First-principles data

| Formula | Symmetry | Method | Remark | Result |
|---|---|---|---|---|
| Ru12Sc2P7 | P-6 | DFT (r2SCAN) | metallic, and in good metals electrons carry most of the heat | electronic part of the thermal conductivity at 300 K derived from the electrical resistivity via the W–F law 7.3 W/mK; Pugh's ductility index (B/G) 2.36; compressional wave velocity 6.63 km/s; speed of sound (transverse waves) 3.45 km/s; Debye sound velocity vD 3.86 km/s; Debye temperature 479 K; κL,min 1.3 W/mK |
| Zn3GaO4 | I-42m | DFT (r2SCAN) | metallic, and in good metals electrons carry most of the heat | electronic part of the thermal conductivity at 300 K derived from the electrical resistivity via the W–F law 40 W/mK; Pugh's ductility index (B/G) 3.45; compressional wave velocity 5.91 km/s; speed of sound (transverse waves) 2.70 km/s; Debye sound velocity vD 3.04 km/s; Debye temperature 394 K; κL,min 1.2 W/mK |
| LaBaTe2 | R-3m | r2SCAN+rVV10 | metallic, and in good metals electrons carry most of the heat | κe at 300 K (Wiedemann–Franz, r2SCAN) 22 W/mK; Pugh's ductility index (B/G) 1.89; compressional wave velocity 3.62 km/s; speed of sound (transverse waves) 2.02 km/s; Debye sound velocity vD 2.25 km/s; Debye temperature 200 K; κL,min 0.38 W/mK |
| Ni4Mn | Immm | DFT (r2SCAN) | metallic, and in good metals electrons carry most of the heat | electronic thermal conductivity at 300 K from the Wiedemann–Franz law (PBEsol) 28 W/mK; Pugh's ductility index (B/G) 2.09; compressional wave velocity 5.98 km/s; speed of sound (transverse waves) 3.23 km/s; Debye sound velocity vD 3.61 km/s; Debye temperature 481 K; κL,min 1.4 W/mK |
| Y2NiAuC | P4/mmm | DFT (r2SCAN) | metallic, and in good metals electrons carry most of the heat | electronic part of the thermal conductivity at 300 K derived from the electrical resistivity via the W–F law 32 W/mK; Pugh's ductility index (B/G) 2.25; compressional wave velocity 4.81 km/s; speed of sound (transverse waves) 2.54 km/s; Debye sound velocity vD 2.84 km/s; Debye temperature 321 K; κL,min 0.79 W/mK |
| In4AuNi | P4/mmm | DFT (r2SCAN) | metallic, and in good metals electrons carry most of the heat | electronic part of the thermal conductivity at 300 K derived from the electrical resistivity via the W–F law 110 W/mK; Pugh's ductility index (B/G) 2.54; compressional wave velocity 3.74 km/s; speed of sound (transverse waves) 1.90 km/s; Debye sound velocity vD 2.13 km/s; Debye temperature 228 K; κL,min 0.54 W/mK |
| half-Heusler MgNiBi | F-43m | DFT (r2SCAN) | metallic, and in good metals electrons carry most of the heat | electronic part of the thermal conductivity at 300 K derived from the electrical resistivity via the W–F law 74 W/mK; Pugh's ductility index (B/G) 1.99; compressional wave velocity 4.00 km/s; speed of sound (transverse waves) 2.20 km/s; Debye sound velocity vD 2.45 km/s; Debye temperature 269 K; κL,min 0.64 W/mK |
| ZnRhRuZr | Pmmm | DFT (r2SCAN) | metallic, and in good metals electrons carry most of the heat | electronic part of the thermal conductivity at 300 K derived from the electrical resistivity via the W–F law 41 W/mK; Pugh's ductility index (B/G) 2.48; compressional wave velocity 5.47 km/s; speed of sound (transverse waves) 2.80 km/s; Debye sound velocity vD 3.14 km/s; Debye temperature 378 K; κL,min 1.0 W/mK |
| Ru2YSi2 | I4/mmm | DFT (r2SCAN) | metallic, and in good metals electrons carry most of the heat | electronic part of the thermal conductivity at 300 K derived from the electrical resistivity via the W–F law 48 W/mK; Pugh's ductility index (B/G) 1.82; compressional wave velocity 6.31 km/s; speed of sound (transverse waves) 3.55 km/s; Debye sound velocity vD 3.95 km/s; Debye temperature 462 K; κL,min 1.1 W/mK |
| Sc4ON3 | Pm-3m | DFT (r2SCAN) | metallic, and in good metals electrons carry most of the heat | electronic part of the thermal conductivity at 300 K derived from the electrical resistivity via the W–F law 61 W/mK; Pugh's ductility index (B/G) 1.29; compressional wave velocity 9.89 km/s; speed of sound (transverse waves) 6.11 km/s; Debye sound velocity vD 6.74 km/s; Debye temperature 896 K; κL,min 2.5 W/mK |
| Sc5O7 | C2/m | DFT (r2SCAN) | metallic, and in good metals electrons carry most of the heat | electronic part of the thermal conductivity at 300 K derived from the electrical resistivity via the W–F law 13 W/mK; Pugh's ductility index (B/G) 2.06; compressional wave velocity 8.63 km/s; speed of sound (transverse waves) 4.69 km/s; Debye sound velocity vD 5.23 km/s; Debye temperature 702 K; κL,min 2.0 W/mK |
| AlZnV6 | Amm2 | DFT (r2SCAN) | metallic, and in good metals electrons carry most of the heat | electronic part of the thermal conductivity at 300 K derived from the electrical resistivity via the W–F law 7.2 W/mK; Pugh's ductility index (B/G) 2.11; compressional wave velocity 6.14 km/s; speed of sound (transverse waves) 3.31 km/s; Debye sound velocity vD 3.69 km/s; Debye temperature 456 K; κL,min 1.2 W/mK |